We ran PBEsol on ordered PtGe0.5Si0.5 (P21/m) and found that its unit cell dimension a is 5.662 Å, its unit-cell parameter b is 3.651 Å, its c-axis lattice parameter is 6.032 Å, its mass density is 13.07 g cm⁻³, its mean distance to the closest neighbouring atom is 2.445 Å and its β (conventional cell) is 90.31 °. When Ba3Y2S6 (I4/mmm) ([100], [001] shear strain component = +3.38%) is calculated with PET-MAD-S 1.6+D3(BJ) (machine-learned potential), the total energy per atom referenced to zero strain is 1.377 meV/atom and the shearing stress is 0.429 GPa. We ran LDA on S (R-3) and found that its calculated band gap is 1.73 eV. When S (Fddd) is measured, the band gap is 2.6 eV (300 K). We ran SCAN on RuIr (R-3m) and found that its calculated band gap is 0.00 eV.